Simulation summary

Within HSE06 hybrid DFT, the point defect v_Pd[0] in AuPd₂ in I4/mmm, #139 (periodic cell with 27 atoms) is found to have a D(E) averaged from about 0.4 eV below to about 0.4 eV above EF of 0.747 states/eV per atom.
The point defect Va_V[0] (16-fold site) in V₁₁Ti₂ in R-3m, #166 (periodic cell with 52 atoms) was studied in HSE06 hybrid DFT, where its D(E) averaged from about 0.4 eV below to about 0.4 eV above EF equals 0.873 states/eV per atom.
Within r2SCAN meta-GGA, the point defect v_Y[0] in FeYC in P4₂/mmc, #131 (periodic cell with 24 atoms) is found to have a D(E) averaged from about 0.4 eV below to about 0.4 eV above EF of 0.506 states/eV per atom, a spin polarisation near the Fermi level of -42.56 %, a net spin magnetization integrated over the cell of 13.89 Bohr magnetons and a maximum local spin moment of 2.514 Bohr magnetons.
Within mBEEF, CuY₃ in P4/mmm, #123 is found to have a D(E) averaged from about 0.4 eV below to about 0.4 eV above EF of 1.257 states/eV per atom.